Calculated properties

SiO₂(101) surface (α-cristobalite) bearing 4.9 OH/nm² as single silanols, reaction O-Hf(NEtMe)3* + H → O-Hf(NEtMe)2(NMeCHMe)* + H2 (hydrogen abstraction by a radical; following O-H* + Hf(NEtMe)4 → O-Hf(NEtMe)3* + HNEtMe; the grafted Hf is bonded to one O and one OH of the surface), surface cell area 1.63 nm² / r2SCAN+rVV10 (remark: not checked against measurements) / adsorption energy of the reactant before it reacts (negative values mean binding) -0.10 eV / reaction energy ΔE, separated reactants → separated products -0.62 eV / reaction energy for the lowest-energy site found, between separated reactants and separated products -0.75 eV / reaction energy ΔE, separated reactants → adsorbed products (before desorption) -0.67 eV / energy required to desorb the gaseous product 0.05 eV
H-covered Si(110), reaction GeCl4(g) + H* → GeCl3* + HCl(g) (exchange with a surface group; the two bonds swap partners) at a surface Si atom, 1.25 nm² cell / RPBE//r2SCAN+rVV10 (remark: not checked against measurements) / ΔE_ads of the pre-reaction complex (negative when bound) 0.18 eV / overall reaction energy ΔE (isolated reactants → isolated products) 0.49 eV / ΔE (separated reactants → adsorbed products, before desorption) 0.53 eV / ΔE_des (gaseous product) -0.04 eV